Within r2SCAN with half a core hole, an O atom (neighbours In at 2.07 Å (which has 5 O), In at 2.07 Å (6 O), In at 2.26 Å (6 O), In at 2.48 Å (6 O); 2.74 Å from the defect) at an O vacancy (charge +2; the missing O was bonded to 1 In and 2 Zn; nearest metals In at 2.2 Å, Zn at 2.3 Å, Zn at 2.5 Å, In at 3.2 Å and In at 3.7 Å) in amorphous indium zinc oxide with an atomic In:Zn ratio of 5:1 (remark: such values missed their lab check; a learned potential made the glass) is found to have an oxygen K-edge absorption threshold shift ΔE relative to the same atom in the absence of the defect of -0.74 eV and an O K-edge absorption centroid shift relative to the same atom without the defect of -0.19 eV.
N on O's site with added F near the interface of amorphous HfO2 on amorphous In2O3 (0.6 Å into the amorphous In2O3 from interface 1) was studied in HSE (remark: one site in one model; its depth differs with its charge; this method missed its lab check), where its Fermi contact coupling of 14N at the atom carrying the most spin, charge state +1 equals 27.4 MHz.
the second transition state in the aqueous cleavage of the Si-N bond of Si(CH3)3-NHSiH3 (a cluster model of SiCN) by two HF (3 further explicit waters, etchant at 1 mol/L, its parts already together, associative path; at this point: Si-N breaks) was studied in ωB97M-V/SMD//B3LYP-D4, where its Wiberg bond order (WBO) of the silicon–nitrogen bond to the leaving group equals 0.21, its intrinsic atomic orbital (IAO) charge on the Si center equals 1.54 e and its partial charge on the leaving nitrogen from intrinsic atomic orbital analysis equals -0.97 e.
Within r2SCAN on r2SCAN+rVV10 geometries, the reaction Si-O + H2 → Si-H + H-O of one molecule with one Si-O bond in amorphous ZrSiO4 (mean over 3 typical bonds) (remark: barely checked against measurements; a learned potential made the glass; probably about 0.2 eV too low, to judge by coupled cluster on molecules; the search is unsure in glasses with a metal; at some sites the attacked bond doesn't fully break; at some sites it includes the molecule's move from another atom, where it may react more easily) is found to have a reaction barrier measured from the molecule's most stable state beside the bond of 2.36 eV.
An O atom (bonded to 2 Ga and 1 Zn; 3.09 Å from the defect) at an O vacancy (charge +2; the missing O was bonded to 2 Ga and 1 Zn; nearest metals Ga at 2.3 Å, Zn at 2.3 Å, Ga at 2.4 Å, Ga at 3.1 Å and Ga at 3.4 Å) in amorphous gallium zinc oxide with an atomic Ga:Zn ratio of 2:1 was studied in LAK on r2SCAN geometries (remark: such values missed their lab check; a learned potential made the glass), where its ¹⁷O QCC (C_Q) equals -5.22 MHz.
the surface reaction Si3H8* → SiH3SiHSiH3* + H* over CoSi(100) (Co/Si termination) at a Me-amd coverage of 3.2 per nm² (1.56 nm² cell, Me-amd: N,N'-dimethylacetamidinate) was studied in r2SCAN+rVV10//rev-vdW-DF2 (remark: the same calculation in rev-vdW-DF2 missed its lab check on clean surfaces' barriers; the layer rearranges into a lower form than its reference; the layer has a lower arrangement that the search missed; the barrier may be far too high, as the path may not begin at the reactant's lowest pose; the slab's lower magnetic state isn't used), where its transition-state energy relative to the separately adsorbed products equals 0.39 eV.
Within ωB97M-V/SMD//B3LYP-D4 with no outer waters, the aqueous conversion of [V(C2H4O2)(OH)(H2O)4]²⁺ (octahedral, triplet, ligand bound by 1 carboxyl O, protonated at carboxyl O) to [V(C2H3O2)(H2O)5]²⁺ (capped trigonal prismatic, triplet, ligand bound by 2 carboxyl O) (balanced by liquid water; ligand, in any protonation state: acetate) (remark: not checked against measurements) is found to have a standard Gibbs energy change at 25 °C of 5.0 kJ/mol.
Within RPBE on rescaled r2SCAN geometries, one additional H atom incorporated in an amorphous W36Si14N50 matrix (for 50% equilibrium filling of the most stable site under ideal H2 gas, averaged over the simulated samples) (remark: not checked against measurements; a site's energy may be too low, if the glass itself settled; a learned potential made the glass) is found to have a log₁₀ P (gas pressure P in bar) at 25 °C of -1.8, a log₁₀ P (gas pressure P in bar) at 100 °C of -0.1 and a log₁₀ P (gas pressure P in bar) at 400 °C of 3.1.
an adsorbed rhenium cluster of 4 atoms on clean ZrN(100) (not reacted with the substrate) was studied in RPBE (remark: the same calculation in r2SCAN+rVV10 missed its lab check), where its energy change on going from the flat-lying to the heaped or upright form equals 0.90 eV.
Within r²SCAN, the Ga_Al-Si_Al complex in theta-aluminum(III) oxide (charge +1, C1 symmetry, atom: the defect's Si, with 4 O as neighbours) is found to have a single-atom spring constant k_max along the stiffest direction with all other atoms clamped of 47.8 eV/Å², an intermediate principal value of the onsite force-constant tensor Φ_ii (all other atoms clamped) of 44.5 eV/Å² and an on-site force constant along the softest direction (all other atoms fixed) of 38.4 eV/Å².
Within LAK on r2SCAN geometries, an O vacancy with one H 2.1 Å away (charge 0; as H on metal; the missing O was bonded to 3 Ga; the metals nearest to the vacant site are Ga at 1.7 Å, Ga at 2.2 Å, Ga at 2.4 Å, Ga at 3.2 Å and Ga at 3.4 Å) in amorphous indium gallium oxide with an atomic In:Ga ratio of 1:5 (remark: not checked against measurements; a learned potential made the glass; this form is never the stable one in HSE06) is found to have a square root of the second central moment of the full EPR spectrum due to In, Ga and H hyperfine interactions of 161.6 mT, a standard deviation σ of the entire In, Ga and H hyperfine pattern in ESR after removing the nucleus with the largest contribution of 4.4 mT and a spin PR (fraction of the ~180-atom supercell) of 0.019.
Within HSE, Ti on Si's site with added H near the interface of nitrided SiO2 on the polar faces of 4H-SiC (3.1 Å deep on the 4H-SiC side of interface 1, nitrided SiO2/Si-face 4H-SiC(0001)) (remark: one site in one model; its depth differs with its charge; this method missed its lab check) is found to have a Fermi contact coupling of 47Ti at the atom carrying the most spin, charge state -2 of 22.7 MHz.